Computed values

- Mg2As2O7 (magnesium pyroarsenate) (C2/m, No. 12), keeping the Mg2Ta2O7 lattice: DFT (PBEsol) effective mass of electrons 0.36 m₀
- Bi3NiPt (P2_1/m, No. 11), +1.5% strain along the [001] axis, no transverse cell relaxation: SG4 N(E) within ~0.2 eV of EF 0.506 states/eV per atom
- AlCoCu2Pt2 (Fmm2, No. 42): EV93 net magnetization 0.25 Bohr magnetons per atom
- CuIn2NaSe4 (Aem2, No. 39): Hartree-Fock calculated bandgap energy 6.94 eV